Calculated properties

Formula; Space group; Theory; Energy of mixing from GeO2 and TiO2 in the Pbcn structure [meV/atom]
orthorhombic TiGeO₄; Pnc2, no. 30; DFT (PBE); 8.473